First-principles data

When a hydrogen dopant on a tellurium site (HTe) in alpha-Sb2Te3 (6c Wyckoff site, 3 Sb neighbors at an average of 3.00 Å, chemical potentials referenced to the elemental phases (Δμ_i = 0)) is calculated with rev-vdW-DF2 with HSE06 band edges (remark: an unsure finite-size correction; not checked against measurements), the defect formation energy at mid-gap is 1.64 eV and the most stable charge state with the Fermi level at midgap is -1 e.
We ran r²SCAN+rVV10 with HSE06 band edges on a cerium dopant on a tungsten site (CeW) in 2H-WS2 (P63/mmc, hexagonal) (μ_i = μ_i(pure element) for every species) (remark: not checked against measurements) and found that its defect formation energy at mid-gap is 0.37 eV and its most stable charge state with the Fermi level at midgap is -1 e.
We ran r²SCAN with HSE06 band edges on an yttrium dopant on a gallium site (YGa) in zinc-blende GaAs (μ_i = μ_i(pure element) for every species) (remark: not checked against measurements) and found that its defect formation energy at mid-gap is -0.34 eV and its most stable charge state with the Fermi level at midgap is 0.00 e.
We ran r²SCAN with HSE06 band edges on Al on Hf's site in HfZrO4 (Cmmm) (with the pure elements as reservoirs) (remark: not checked against measurements) and found that its defect formation energy at mid-gap is 3.18 eV and its most stable charge state with the Fermi level at midgap is -1 e.
We ran r²SCAN with HSE06 band edges on a tungsten dopant on a scandium site (WSc) in ScAl7N8 (Cm, monoclinic) (ordered alloy, elemental reference states for all atomic chemical potentials) (remark: not checked against measurements) and found that its defect formation energy at mid-gap is 4.79 eV and its most stable charge state with the Fermi level at midgap is 1 e.
We ran rev-vdW-DF2 with HSE06 band edges on interstitial chlorine (Cl_{i}) in diamond cubic Si (Fd-3m, cubic) (μ_i = μ_i(pure element) for every species) (remark: a lower state may be missing; not checked against measurements) and found that its defect formation energy at mid-gap is 1.79 eV and its most stable charge state with the Fermi level at midgap is 1 e.
When a silicon dopant on a tellurium site (SiTe) in alpha-TeO2 (P41212, tetragonal) (μ_i = μ_i(pure element) for every species) is calculated with r²SCAN with HSE06 band edges (remark: not checked against measurements), the defect formation energy at mid-gap is -4.07 eV and the most stable charge state with the Fermi level at midgap is 0.00 e.
When interstitial silicon (Si_{i}) in trigonal Te (μ_i = μ_i(pure element) for every species) is calculated with rev-vdW-DF2 with HSE06 band edges (remark: an unsure finite-size correction; a lower state may be missing; not checked against measurements), the defect formation energy at mid-gap is 1.66 eV and the most stable charge state with the Fermi level at midgap is 2 e.
When a germanium dopant on a silicon site (GeSi) in FeSi-type RuSi (P213, cubic) (μ_i = μ_i(pure element) for every species) is calculated with r²SCAN with HSE06 band edges (remark: an unsure finite-size correction; not checked against measurements), the defect formation energy at mid-gap is 0.89 eV and the most stable charge state with the Fermi level at midgap is 0.00 e.
We ran rev-vdW-DF2 with HSE06 band edges on a chlorine dopant on a nitrogen site (ClN) in YAl3N4 (Cm, monoclinic) (chemically ordered alloy, 2a site, 4 Al neighbors, mean bond length 2.02 Å, elemental reservoirs) (remark: a lower state may be missing; not converged with the cell's size; not checked against measurements) and found that its defect formation energy at mid-gap is -0.35 eV and its most stable charge state with the Fermi level at midgap is 2 e.
We ran r²SCAN with HSE06 band edges on a magnesium dopant on an yttrium site (MgY) in cubic Y2O3 (Ia-3, cubic) (Wyckoff position 24d, 6 O neighbors, mean distance 2.28 Å, chemical potentials referenced to the elemental phases (Δμ_i = 0)) (remark: not checked against measurements) and found that its defect formation energy at mid-gap is 4.03 eV and its most stable charge state with the Fermi level at midgap is -1 e.
We ran DFT-HSE06 on a rhenium dopant on a molybdenum site (ReMo) in 2H-MoSe2 (μ_i = μ_i(pure element) for every species) (remark: a hybrid suits this metal reservoir poorly; not checked against measurements) and found that its defect formation energy at mid-gap is 1.49 eV, its most stable charge state with the Fermi level at midgap is 1 e, its formation energy in the +1 charge state with the Fermi level at the valence band maximum is 0.78 eV, its formation energy in the 0 charge state with the Fermi level at the valence band maximum is 1.73 eV and its formation energy in the -1 charge state with the Fermi level at the valence band maximum is 3.09 eV.